- bare Ge(100), with buckled dimers (p(2×2)), O atom (bonded to 2 Ge of the surface) of adsorbed atomic O, coverage 0.78 per nm²: r2SCAN+rVV10 (remark: a bond of the surface opens) shortest O–Ge_surf bond distance 1.74 Å, d_max(O–Ge_surf) 1.85 Å, height relative to the topmost heavy atom of the surface before adsorption 0.2 Å